Simulation summary

ordered Ca3As1.5P0.5 (Cm), in the Sr6As3P lattice | DFT-PBEsol | hole effective mass mh* harmonically averaged over directions 0.308 m₀
GdY3Al4O12 (Pm), in the GdY3Sc4O12 lattice | HISS | hole effective mass mh* harmonically averaged over directions 1.074 m₀ | maximum atom-resolved spin moment 6.953 Bohr magnetons
Bi2YS4Cl (C2/m) | hybrid DFT (HSE06) | theoretical band gap 2.51 eV
TiGaBr6 (R-3) | r2SCAN+D3(BJ) | average DOS within approximately ±0.2 eV of the Fermi level 0.306 states/eV per atom
LaOs2Hg2C (P4/mmm) | PET-OMAD-S (machine-learned potential) | atomic volume 17.8 Å3/atom
Ti4Mn3Fe (I4/mmm) | DFT-PBEsol | average DOS within approximately ±0.4 eV of the Fermi level 1.057 states/eV per atom
Ga6Al2N5Sb3 (R3m) | DFT (r2SCAN) | ΔEf -0.26 eV per atom
AgSn2InTe4 (P2/m), (100) plane strained biaxially by +3%, remaining dimensions unchanged | DFT (r2SCAN) | average DOS within approximately ±0.2 eV of the Fermi level 0.401 states/eV per atom | elastic strain energy 16.60 meV per atom | mean biaxial stress (tension positive) 2.847 GPa
ordered Ga0.5Al0.5P (Pmm2) | SOGGA11 (remark: doubtful: it includes the strain energy of another functional's geometry) | ΔEf -0.57 eV per atom
CHP5O3 (Cc) | DFT (LDA) | atomic volume 13.5 Å3/atom
CuAl2PSe2 (I-4m2) | DFT-PBEsol | bulk modulus B 78 GPa
Lu4Co2NiZn (R-3m), in the Sc4Co2NiZn lattice | DFT (r2SCAN) | bulk modulus B 159 GPa
TaNb2Ni2Al7 (Cm), under uniaxial strain of -1.5% in the [010] direction | PET-OMat-S (machine-learned potential) | elastic strain energy 2.888 meV per atom | applied uniaxial stress (σ > 0 for tension) -4.192 GPa
t-lanthanum orthovanadate, uniaxial ε_[100] = +2%, ε⊥ = 0 | DFT-PBEsol | elastic strain energy 3.272 meV per atom | applied uniaxial stress (σ > 0 for tension) 3.489 GPa
K4NiPdTe4 (C2/m) | MACE-MPA-0 (machine-learned potential) | atomic volume 33.3 Å3/atom
CAuClSe (Cmcm), -1% (010) biaxial strain | r2SCAN+rVV10 | hole effective mass mh* harmonically averaged over directions 1.197 m₀
Cu2HgAl2S5 (P1), ordering with Cm symmetry, 37% of pairs unlike | MACE-MPA-0 (machine-learned potential) (remark: doubtful: it relaxed to a cell whose proportions differ from the given one's by over 8%) | atomic volume 21.3 Å3/atom
Na2AlBO4 (I-4) | SevenNet-l3i5 (machine-learned potential) | bulk modulus B 100 GPa
WTa2Al8 (C2/m), under uniaxial strain of -2% in the [001] direction | OFR2 | average DOS within approximately ±0.4 eV of the Fermi level 0.379 states/eV per atom
MgAg2SiTeSe3 (Cc) | DFT-PBEsol | atomic volume 26.2 Å3/atom
NbMo2Ru3 (P-6m2) | DFT-PBEsol | atomic volume 14.6 Å3/atom
ordered Zr0.5Ti0.5S2 (I-4) | GW (G₀W₀@PBE) | theoretical band gap 2.83 eV
HfTiVTe6 (P3m1), -0.8% (0001) biaxial strain | rev-vdW-DF2 | atomic volume 26.7 Å3/atom
C18H10Cl2O2Se2 (P21/c) | DFT (LDA) | theoretical Eg^dir 1.094 eV